optB88-vdW//rev-vdW-DF2 predicts that the reaction Ru(Me-amd)2(CO)2* → Ru(CH3NC(CH3)NCH2)(Me-amd)(CO)2* + H* on Ru(0001) precovered with 5.0 H per nm² (1.59 nm² cell, Me-amd: N,N'-dimethylacetamidinate) (remark: the same calculation in rev-vdW-DF2 missed its lab check on clean surfaces' barriers; the search may have missed a lower arrangement of the layer) has an E_TS − E_IS, with the adsorbed reactant as initial state of 0.52 eV and an E_TS − E(gas-phase reactant) of -3.91 eV.
rev-vdW-DF2 gives CH2CN(a) → CHCN(a) + H(a) on the Al-terminated (100) face of NiAl (remark: this method missed its lab check) an E_TS − E_IS, with the adsorbed reactant as initial state of 1.63 eV.
rev-vdW-DF2 predicts that the reaction SiH3N(CH3)2* → N(CH3)2* + SiH3* on Si-terminated MnP-type RhSi(011) (axes b < a < c) precovered with 3.8 N(CH3)2 per nm² (1.58 nm² cell) (remark: this method missed its lab check on clean surfaces' barriers; an adsorbed state may be short-lived; it may split as it lands; the layer rearranges into a higher form than its reference, and a lower one may exist; only an estimate, as no saddle converged) has an E_TS − E_IS, with the adsorbed reactant as initial state of 0.27 eV.
rev-vdW-DF2 predicts that the reaction Rh(acac)(cod)* → Rh(cyclo[CCH2CH2CHCHCH2CH2CH])(acac)* + H* on Rh(211) precovered with 5.6 Al per nm² (1.78 nm² cell, acac: acetylacetonate, cod: 1,5-cyclooctadiene) (remark: this method missed its lab check on clean surfaces' barriers; it may split as it lands) has an E_TS − E_IS, with the adsorbed reactant as initial state of 0.66 eV.
optB88-vdW//rev-vdW-DF2 gives CH3OH* dissociation into CH3* and OH* on Ir(111) with 2.9 preadsorbed PF3 per nm² (periodic surface cell of 1.03 square nanometres) (remark: the same calculation in rev-vdW-DF2 missed its lab check on clean surfaces' barriers) an E_TS − E_IS, with the adsorbed reactant as initial state of 1.96 eV, a reverse barrier height, E_b,rev, from products at infinite separation on the surface of 1.98 eV, an E_TS − E(gas-phase reactant) of 1.14 eV and a coverage-induced shift of the transition-state energy from its clean-surface value, both relative to the gas phase of -0.27 eV.
r2SCAN+rVV10//rev-vdW-DF2 predicts that SiFI3* → SiFI2* + I* on Co/Si-terminated CoSi2(110) (remark: the same calculation in rev-vdW-DF2 missed its lab check) has an E_TS − E_IS, with the adsorbed reactant as initial state of 0.32 eV and an E_TS − E(gas-phase reactant) of -0.83 eV.
optB88-vdW//rev-vdW-DF2 gives CH3CO* → CH3C* + O*, Al/Cu-terminated η2-CuAl(001), axes b < c < a (remark: the same calculation in rev-vdW-DF2 missed its lab check) an E_TS − E_IS, with the adsorbed reactant as initial state of 0.69 eV.
optB88-vdW//rev-vdW-DF2 predicts that the reaction HCOOH* → CHOH* + O* on Mo(110) precovered with 4.5 N(CH3)2 per nm² (1.12 nm² cell) (remark: the same calculation in rev-vdW-DF2 missed its lab check on clean surfaces' barriers; the layer rearranges into a higher form than its reference, and a lower one may exist) has an E_TS − E_IS, with the adsorbed reactant as initial state of 0.32 eV, a reverse barrier height, E_b,rev, from products at infinite separation on the surface of 1.72 eV and a coverage-induced shift of the transition-state energy from its clean-surface value, both relative to the gas phase of 0.61 eV.